Computed values

Calculations on zinc-blende gallium(III) antimonide with r2SCAN+rVV10 yield a ρ_calc of 5.59 g/cm³, an energy above the convex hull of competing phases of -206 meV per atom and an atomisation energy per atom of 3.12 eV/atom. Experimentally, GaSb (F-43m) has a density of 5.62 g/cm³ (298 K) and a cohesive energy of 134 kcal/mol (ZnS type, atomization enthalpy at 298 K, thermochemical cycle).
Calculations on Na3LiMo4O12 (space group Im-3m) with DFT (r2SCAN) yield an average volume per atom of 11.5 Å³ per atom.
Calculations on rock-salt EuS (space group Fm-3m) (low: 30, high: 60, field: 5) with UppASD yield a mean −ΔS_mag in the range 30 to 60 K under an applied field of 5 T of 7.5 J/(kg K), a maximum isothermal entropy change for a 0–5 T field change of 39.1 J/(kg K) and a MC-simulated Curie point of 11 K. In experiments on it, the Curie temperature is 16.3 K (specific heat).
Calculations on KMoO3 (space group Pm-3m) (u: 2.7, j: 0.28, wavelength: 1064) with PBEsol+DMFT yield an intraband plasma frequency ω_p calculated within DMFT of 4.58 eV, a DMFT screened plasma energy of 1.85 eV, a real part of the relative permittivity at 1064 nm from dynamical mean-field theory of -10.4 and an imaginary relative permittivity ε″ at 1064 nm from dynamical mean-field theory of 1.9.
With DFT (r2SCAN), we obtain for periclase (magnesium monoxide) a ΔH_f of -2.97 eV/atom. As measured, it has a formation enthalpy of -601.6 kJ/mol (298 K, microcrystal).
Calculations on MgZnS2 (space group R3m) with DFT (r2SCAN) yield an average volume per atom of 21.1 Å³ per atom.
Calculations on beta-Sn (space group I41/amd) (mu star: 0.09) with anisotropic Eliashberg theory in PBEsol with spin-orbit coupling yield a superconducting temperature by anisotropic Eliashberg theory with spin-orbit coupling of 4.2 K.
With DFT (PBEsol), we obtain for cubic perovskite potassium trifluoronickelate a W (frontier d-orbital bandwidth) of 2.39 eV, a maximum hopping amplitude t_max of the frontier d bands of 0.333 eV, a spread of the on-site energies of the frontier d orbitals of 0.82 eV, a constrained-RPA on-site interaction U for the frontier d manifold of 8.3 eV, a cRPA Hund's coupling J for the frontier d bands of 0.65 eV and a U_cRPA/W for the frontier d states of 3.48.
Calculations on tetragonal barium metatitanate (space group P4mm) with DFT (r2SCAN) yield a total magnetic moment per atom of 0.00 μ_B/atom.
With FDTD, we obtain for NaMoO3 (space group Pm-3m) (thickness: 50) a VLT of 70.6 %, a solar transmittance of 46.4 % and a T_vis/T_sol of 1.52.
Calculations on Pb2Bi (space group Immm) with DFT (r2SCAN) yield a computed bandgap energy of 0.00 eV.
Calculations on 2H-aluminium nitride (density: 18, kelvin: 300, masses: electron 0.31 hole 1.78) with py-sc-fermi yield a log10 of the free electron concentration in cm⁻³ at 300 K of 13.3.